Computed values

compound	symmetry	system	method	result
Sr2WO5	C2/c	+2.4% biaxial strain in the (001) plane	r²SCAN	maximum phonon frequency at Γ (simulation cell) 929.5 cm^-1; strain energy Es 7.759 meV/atom; mean biaxial stress (tension positive) 2.853 GPa
BaBrSe	No. 71	-	r²SCAN	frequency of the lowest Γ-point optical mode (negative values denote imaginary frequencies) 46.99 cm^-1; mean κ_lat (T = 300 K) 1.858 W m⁻¹ K⁻¹; lattice thermal conductivity (κxx + κyy + κzz)/3 at 300 K with one isotope per element 1.867 W m⁻¹ K⁻¹
Cd5Se2Te4Zn	No. 156	-	LC-ωPBE	calculated electronic band gap 5.53 eV
Ta4Nb3	P6/mmm	-	LDA	E_form 0.18 eV per atom
CsKAs2O4	C2	-	SevenNet-0 (machine-learned potential)	frequency of the lowest Γ-point optical mode (negative values denote imaginary frequencies) 41.32 cm^-1
P-AlCTi3	-	+2.25% [110] uniaxial strain, lateral dimensions fixed	PBEsol	calculated electronic band gap 0.00 eV
Mn2RuSi	No. 47	-	PBEsol+DMFT	maximum long-time d-shell magnetic moment in the paramagnetic phase 2.711 Bohr magnetons; max. d-shell μ_inst 3.063 Bohr magnetons
GeSi3	I-42d	+3% uniaxial strain along [100], other dimensions held	mBJ	calculated direct band gap 1.219 eV
AlAs7Ga7Sb	No. 160	-	r2SCANh+SOC	calculated electronic band gap 0.39 eV
GeSn	No. 8	-	r²SCAN	density of electronic states g(E) within roughly 0.4 eV on either side of the Fermi level 0.036 states/eV per atom
BrCl3I2Rb2Sn	No. 42	-	r²SCAN	E_form -1.50 eV per atom
AuGaS2	No. 166	-	PBEsol	calculated direct band gap 1.332 eV